Calculated properties

crystal, space group, system, method, remark, ⁸⁹Y isotropic hyperfine coupling constant [MHz], axial component b of the ⁸⁹Y hyperfine tensor (where A∥ = a + 2b) [MHz]
bixbyite Y₂O₃, -, "Ca_{Y}–Hf_{Y} center, charge +1, spin 1/2, on the Y site with 6 O at a mean 2.28 Å and the Y site with 6 O at a mean 2.28 Å, about C1 symmetry, nucleus: Y with 6 O at 2.17 to 2.53 Å, 2.53 Å from the atom with the most spin", PBEsol on HSE06 geometries, the isotropic part lacks core polarization, 6.24, -1.30
hafnium zirconium oxide (HfZrO₄), Pc, "Ti_{Hf}–Y_{Zr} center, polar orthorhombic phase, Hf and Zr in alternate (001) planes, charge 0, spin 1/2, about C1 symmetry, nucleus: Y with 8 O at 2.16 to 3.02 Å, part of the defect, 2.38 Å from the atom with the most spin", PBEsol on HSE06 geometries, "hardly checked against measurements for such a metal; a lower, rearranged state exists; the isotropic part lacks core polarization", 0.52, -0.47
sapphire (Al₂O₃), -, "Y_{Al}–Y_{Al} center, charge +2, spin 1, about C1 symmetry, nucleus: Y with 9 O at 2.04 to 2.91 Å, part of the defect, 6.14 Å from the atom with the most spin", DFT-HSE06, the isotropic part lacks core polarization, 3.54, -0.48
monoclinic HfO2, P21/c, "Y on Hf's site next to interstitial Cu, charge -1, spin 1/2, about C1 symmetry, nucleus: Y with 7 O at 2.17 to 2.33 Å, part of the defect, 3.39 Å from the atom with the most spin", PBEsol on HSE06 geometries, hardly checked against measurements for such a metal; this charge is never the stable one; the isotropic part lacks core polarization, -0.13, -0.08
alpha-quartz GeO₂, -, "F_{O}–Y_{Ge} center, charge -1, spin 1/2, about C1 symmetry, nucleus: Y with 3 O at 2.06 to 2.09 Å and 1 F at 2.16 Å, part of the defect, 3.11 Å from the atom with the most spin", DFT-HSE06, this charge is never the stable one; the isotropic part lacks core polarization, -22.6, -2.78